Calculated properties

Q: What does SG4 give for In$_4$PdLa in P2$_1$/m, no. 11?
A: The electronic DOS in a window of about ±0.4 eV centered on the Fermi energy is 0.382 states/eV per atom.

Task: estimate the PBEsol result for PbSnAgYS$_4$ in P2/m, no. 10 (remark: doubtful).
Answer: orientationally averaged electronic relative permittivity ε$_r$,∞ 12.55 and directionally averaged long-wavelength refractive index 3.543

Task: estimate the r2SCAN result for the neutral v$_\text{Hf}$ defect in NbHfVC$_3$ in P3m1, no. 156 (pure-element reservoirs, 24-atom supercell).
Answer: ΔE$_f$ 6.7 eV

Q: What does r2SCAN+D3(BJ) give for the P$_\text{Se}$ defect (site 1 of 2) in ZnY$_4$Se$_3$ in I4/mmm, no. 139 (substitution level 1/12)?
A: The electronic DOS in a window of about ±0.4 eV centered on the Fermi energy is 0.475 states/eV per atom.

Task: estimate the r2SCAN+SOC result for the PdPt$_4$Zr(010) surface in Cmcm, no. 63 (5.9 Å slab).
Answer: work function 4.7 eV

Task: estimate the r2SCAN result for Co3Ni in R-3m.
Answer: magnetic moment 1.5 μB per atom

Task: estimate the BEEF-vdW result for the Sr$_\text{Y}$ defect in GaYN$_2$ in P3m1, no. 156 (substitution level 1/9) (remark: doubtful).
Answer: calculated largest energy gap near the Fermi level 0.384 eV

Q: What does PBEsol give for Al$_8$Rh$_7$Co in Cmmm, no. 65 (middle dopant pair)?
A: The electronic DOS in a window of about ±0.4 eV centered on the Fermi energy is 0.355 states/eV per atom and the energy of the pair relative to the two isolated defects is -0.010 eV.